With r²SCAN+rVV10, we obtain for K adatom on free-standing monolayer phosphorene a favored charge state with the Fermi energy at the gap centre of 1 e. Calculations on the first intermediate in the aqueous cleavage of the Si-O bond of Si-OH at a corner of the cage Si4O6, whose other corners bear H (a cluster model of SiO2) by F⁻ (3 further explicit waters, etchant at 1 mol/L, associative path; at this point: adduct) with B3LYP-D4/C-PCM yield a Si-O bond distance (bond to the leaving group) of 1.673 Å, a silicon–fluorine distance in the new bond of 1.691 Å and an angle between the newly bound group and the leaving group at the reaction center of 88 deg. Calculations on an O atom (neighbours Ga at 1.83 Å (which has 4 O), Ga at 1.85 Å (4 O), Ga at 2.05 Å (6 O)) in a-InGaZnO (In:Ga:Zn = 1:3:6) (defect-free, quenched sample 3) with DFT-r2SCAN (remark: not checked against measurements; a learned potential made the glass) yield a ΔE_B(O 1s, initial state) with respect to the pristine-film O average of 0.24 eV. Calculations on a pair of neutral F and Tc atoms in vacuum (lowest electronic state found, relative to the separate atoms) with scalar-relativistic CCSD(T) (remark: not checked against measurements) yield an E_int at R = 0.3 Å of 2989.6 eV, an E_int at R = 0.35 Å of 2033.0 eV, an E_int at R = 0.4 Å of 1439.3 eV, an E_int at R = 0.45 Å of 1051.3 eV, an E_int at R = 0.5 Å of 779.6 eV and an E_int at R = 0.6 Å of 424.2 eV.